r2SCAN+rVV10 gives an O atom (in C5H13AlO; bonded to C and Al, and to Si of the surface) of reacted AlMe2(OiPr) (turned into C5H14AlO2 (with OH from the slab, on Si)) on dimerized (100) face of Si$_{0.5}$Ge$_{0.5}$, each dimer carrying OH on its silicon atom and H on its germanium atom, with the OH groups zigzagging from side to side along the row (adsorbate coverage of 0.82 per nm²) (remark: one random arrangement of the alloy; other products may be lower) an oxygen–carbon bond length of 1.50 angstrom, an oxygen–aluminum bond length of 1.98 angstrom, an O–Si bond length to the surface of 1.73 angstrom and a vertical position with respect to the top non-H surface atom prior to adsorption of 0.2 angstrom.

LAK on r2SCAN geometries gives an O atom (bonded to 2 In and 1 Ga; 2.93 Å from the defect) at an O vacancy holding one H (charge -1; as H on metal; the missing O was bonded to 4 In; nearest metals In at 1.9 Å, In at 2.1 Å, In at 2.4 Å, In at 2.9 Å and Ga at 3.5 Å) in amorphous In-Ga-Zn-O (In:Ga:Zn = 3:2:1) (remark: such values missed their lab check; a learned potential made the glass; it may ionize in a larger cell; metals trap two of the electrons, and in HSE06 such forms are almost never as stable as charge +1) a ¹⁷O quadrupole coupling C_Q (eQV_zz/h) of 5.04 MHz.

DFT-HSE06 predicts that interstitial H in a non-crystalline In-Hf-Zn mixed oxide (In:Hf:Zn = 3:1:2 by moles of metal) (sample #4 (145 atoms), Fermi level at the CBM, relative to ½H$_{2}$) (remark: a learned potential made the glass; not checked against measurements; includes a lasting rearrangement of the glass) has an E$_{form}$ at the most stable site (OH beside 2 trapped e⁻, q = -1) of -0.03 eV.

DFT-r2SCAN predicts that interstitial Nb (Nb$_{\mathrm{i}}$) in ZrB$_{2}$ in P6/mmm (remark: not checked against measurements; may not be converged with the cell's size; it pushes an atom of B off its site) has a dissolution energy of Nb, referenced to bulk Nb of 13.27 eV.

r2SCAN on HSE06 geometries predicts that Al on Ti's site next to a vacancy of O in tetragonal SrTiO3 in I4/mcm (charge +2, spin 1/2, on the O site with 4 Sr and 2 Ti at a mean 2.49 Å, about C1 symmetry, nucleus: O with 1 Al at 1.85 Å, 1 Ti at 2.28 Å and 4 Sr at 2.70 to 2.93 Å, with the most spin, mean of 2 alike) (remark: some of the distortion may be the host's own; in a test radical the isotropic part was over 25% off the all-electron value) has a Fermi contact hyperfine coupling a$_{iso}$ of ¹⁷O of -68.8 MHz and an electron–nuclear dipolar coupling constant T for ¹⁷O (A∥ = A$_{iso}$ + 2T) of -70.2 MHz.

DFT-PBEsol predicts that the band of the antisymmetric C-H stretch of CH3 bonded to C (4 modes per cell) at the reacting site after the step O-SiMe3* + AlMe2(OiPr) → O-AlMe(OiPr)* + SiMe4 (earlier: SiMe3(NMe2) binds at O-H and loses NMe2 as HNMe2) on α-cristobalite SiO$_{2}$(101) slab bearing 4.9 single silanols (≡Si-OH) per square nanometer of surface (A$_{cell}$ = 1.6 nm²) (remark: such values missed their lab check in r2SCAN+rVV10; the product may have lower forms) has an intensity-weighted mean harmonic frequency of 3033 cm-1.

r2SCAN+rVV10 predicts that the band of the skeletal bend at N bonded to two C and Hf (mixed with the torsion of CH3 bonded to C; skeletal bend at Hf bonded to Ge and three N; the lower in wavenumber of 2 such; one mode per cell) at the reacting site after the step Ge-H* + Hf(NEtMe)4 → Ge-Hf(NEtMe)3* + HNEtMe on H-saturated Ge(100)-2×1 (two H per dimer, one on each Ge) (A$_{cell}$ = 1.3 nm²) (remark: the product may have lower forms) has a participation of the named motion in the band of 36 %.

LAK on r2SCAN geometries predicts that a Ga atom (neighbours O at 1.81, 1.88, 1.92, 2.04 and 2.08 Å; nearest metal Ga at 2.88 Å; 4.88 Å from the defect) at an O vacancy (charge +1; the missing O was bonded to 2 Ga and 1 Zn; nearest metals Ga at 1.6 Å, Ga at 2.0 Å, Zn at 2.4 Å, Zn at 3.1 Å and Zn at 3.2 Å) in amorphous Ga-Zn-O with Ga:Zn = 1:1 (remark: a learned potential made the glass; this form is never the stable one in HSE06) has a local s spin magnetization inside the PAW sphere of 0.002 electrons, a p-projected spin density integrated over the atomic PAW sphere of 0.003 electrons and a d spin density integrated over the atom's PAW sphere of 0.002 electrons.

r2SCAN with a full core hole gives an O atom (neighbours Ga at 1.83 Å (which has 4 O), Ga at 1.89 Å (4 O), In at 2.20 Å (6 O)) in InGaZnO$_{4}$ (amorphous, low density, 5.53 g/cm³) (defect-free, melt-quenched sample 5, broadened by 1 eV, energy scale aligned to the experimental peak of ZnO) (remark: not checked against measurements; a learned potential made the glass) an O K-edge XANES peak height (absolute cross section, peak 1 of 2) of 1.27 Mb and an O K-edge XAS peak cross-section (peak 2 of 2) of 0.98 Mb.

r2SCAN on HSE06 geometries gives the C-Ca pair (CN–CaAl) in 2H-AlN (charge +1, spin 1/2, about Cs symmetry, nucleus: N with 4 Al at 1.85 to 1.90 Å, 2.82 Å from the atom with the most spin, mean of 2 alike) (remark: this charge is never the stable one) a ¹⁴N nuclear quadrupole coupling constant of 0.14 MHz and a spin-up minus spin-down electron count in the atom's Voronoi cell of 0.065 electrons.

DFT-HSE06 gives an N vacancy near the interface of SiO2 on GaN(1-100) (0.5 Å into the GaN from interface 1, at a site bonded to 3 Ga + 1 Si) (remark: one site in one model; a metastable level; includes a wider rearrangement of the stack; this method missed its lab check; includes rebonding) a vertical CTL from q = +2 to q = +1 with respect to the GaN VBM of 2.49 eV, an E$_{relax}$ after vertical transition (+2 → +1) of 1.16 eV, a vertical CTL from q = +1 to q = +2 with respect to the GaN VBM of 0.21 eV, an E$_{relax}$ after vertical transition (+1 → +2) of 1.13 eV and a 1D configuration coordinate offset ΔQ, charge states +2/+1 of 5.2 amu^½ Å.

RPA on r2SCAN's orbitals predicts that an extra Li atom in amorphous HfSiO4 (charge +1, mean over cells) (remark: not checked against measurements; a learned potential made the glass; from 1 of 3 cells) has a Δ(migration barrier) vs r2SCAN, 10 Å from the lowest-energy site of -0.02 eV.